We ran r²SCAN+rVV10 on BaCuScTe3 (P21/m) and found that its single-crystal elastic constant C11 is 52.3 GPa, its single-crystal elastic constant C12 is 30.3 GPa, its single-crystal elastic constant C13 is 30.3 GPa, its single-crystal elastic constant C22 is 89.2 GPa, its single-crystal elastic constant C23 is 21.4 GPa and its single-crystal elastic constant C33 is 75.6 GPa.
We ran r2SCAN on SrGaSi (P63/mmc) and found that its free-carrier plasma energy without interband screening is 3.93 eV, its smallest principal Drude plasma energy ħω_p is 2.91 eV, its ħω of the lowest plasmon is 12.79 eV, its opaque-surface solar absorptance α_sol is 57 %, its visible light transmission (VLT) through a 10 nm film is 36 % and its width of the hyperbolic frequency range is 0.12 eV.
We ran r2SCAN on Ba3Cu2Zn2P4 (P-3m1) and found that its Zn quadrupolar coupling constant CQ (absolute value) is 1.09 MHz and its Zn NQR frequency ν_NQR (highest line) is 0.327 MHz.
When Na2TlAgCl6 (R3) is calculated with r²SCAN+rVV10, the conduction-band effective mass is 0.64 m_e.
When La2InSn8 (P4/mmm) is calculated with r2SCAN, the bulk modulus B is 49 GPa.
We ran r2SCAN on BaAu2Zn9 (I41/amd) and found that its volume per atom is 17 A^3/atom.
When Sr3Au11 (Immm) is calculated with r2SCAN, the E_f is -0.6 eV per atom.
When HfPd9Zn2 (P4/mmm) is calculated with r2SCAN, the worst-axis ρ0λ is 16.1 ×10⁻¹⁶ Ω m².